Computed values

crystal	symmetry	case	functional	remark	result	expt.
trigonal Y3HfAl8	#156	-	PBEsol	-	elastic stiffness constant C33 163.3 GPa; elastic stiffness constant C44 71.77 GPa; Poisson's ratio (Voigt–Reuss–Hill average) 0.191; v_L (polycrystal) 6.245 km s⁻¹; transverse acoustic velocity v_T in polycrystalline form 3.861 km s⁻¹; Debye temperature (elastic) 474.4 K	-
tetragonal BeO	#136	-	RPA@r²SCAN	-	formation enthalpy -3.05 eV/atom	BeO (wurtzite, P63mc): formation enthalpy -609.6 kJ/mol (298 K)
TiIrCoAl	F-43m	-	HSE06	-	N(E) within ~0.2 eV of E_F 0.198 states/eV per atom; spin polarisation in the vicinity of the Fermi level 100 %; isotropic shear modulus μ (Hill approximation) 112.4 GPa; Hill-averaged Young's modulus 284.0 GPa; elastic stiffness constant C11 303.7 GPa; elastic stiffness constant C12 148.0 GPa	-
cubic W2ZnO4	#227	(111) biaxial strain, ε = -1.5%	HISS	-	N(E) within ~0.4 eV of E_F 0.284 states/eV per atom; strain energy 1.947 meV per atom; avg. in-plane stress (+ = tension) -1.879 GPa	-
orthorhombic BAl3P3As	#25	-	PBEsol	-	formation enthalpy -0.30 eV/atom	-
rhombohedral Mg2Cu3Si	#166	-	HSE06	-	formation enthalpy -0.21 eV/atom	-
LuGaNb2O8	Cm	-	rev-vdW-DF2	doubtful: it includes the strain energy of another functional's geometry	formation enthalpy -2.76 eV/atom	-
tetragonal Ni3Ga	#139	-	HSE06	-	theoretical E_gap 0.00 eV	Ni3Ga (Cu3Au type, Pm-3m): band gap 0 eV (a metal, no gap)
monoclinic Sb6S3Se2Te4	#8	external pressure of 1.5 GPa	rVV10	without LO-TO splitting	highest optical phonon frequency at Γ 233 cm^-1	-
tetragonal CoNi5	#123	uniaxial ε_[110] = +1.6%, ε_⊥ = 0	PBEsol	-	N(E) within ~0.2 eV of E_F 1.401 states/eV per atom; spin polarisation in the vicinity of the Fermi level -75.99 %; maximum site-projected spin moment 1.727 Bohr magnetons; strain energy 2.727 meV per atom; uniaxial stress (tension positive) 5.005 GPa	-
orthorhombic Hf2SnGeO8	#65	-	WC	-	theoretical minimum vertical band gap 1.967 eV	-
trigonal PbGe5Si2	#156	-	PET-OMat-S (machine-learned potential)	-	formation enthalpy 0.14 eV/atom	-